DFT results

With harmonic transition-state theory on optB88-vdW//rev-vdW-DF2, we obtain for the reaction Si3H8* → SiH3SiH2SiH2* + H* on Co/Si-terminated CoSi(100) precovered with 1.9 (EtCp) per nm² (1.56 nm² cell) (remark: the same calculation in rev-vdW-DF2 missed its lab check on clean surfaces' barriers; the barrier may be too low, as DFT didn't follow the whole path) a log10 of the reverse rate constant in s⁻¹ at 300 °C, per site at unit coverages of 5.1 and a log10 γ (reaction probability per gas-phase collision with the surface, no blocking by the layer, 300 °C) of 0.0.
Calculations on the reaction O-H* + Sn(NMe2)4 → O-Sn(NMe2)3* + HNMe2 (first ligand exchange) on hydroxylated anatase TiO2(001), with 4.7 terminal OH per nm² (1.28 nm² cell) with r2SCAN+rVV10 (remark: the saddle covers only a later part of the step) yield a q_Bader of the reacting Sn atom at the TS of 2.12 e and a q_Bader of the reacting N atom at the TS of -1.15 e.
Calculations on monoclinic (P21/c) HfO2 with Si on 6.25% of the cation sites and Ti on 6.25% of the cation sites (stress-free, one quasi-random Hf28Si2Ti2O64 cell) with PBEsol (remark: not checked against measurements; the polar phase is strongly distorted; a more distorted form of the stress-free monoclinic phase is lower) yield an energy difference from the polar Pca2_1 phase, E − E(Pca2_1) of -47.5 meV per formula unit.
Calculations on the gas-phase dissociative ionization e⁻ + Hf(NMe2)3(SMe) → Hf(NMe2)2(SMe)⁺ + NMe2 + 2 e⁻ with B2GP-PLYP-D3(BJ)//ωB97X-D3(BJ) (remark: not checked against measurements) yield a thermodynamic threshold (T = 0 K) of 9.80 eV.